Calculations on Ta at the Σ7 (111) twist grain boundary of fcc Cu (0.86 at/nm² of solute) with DFT-PBEsol (remark: the same calculation in r2SCAN missed its lab check) yield a solute segregation energy from its most stable site in bulk Cu to the most favourable segregation site (negative for exothermic segregation) of -0.32 eV.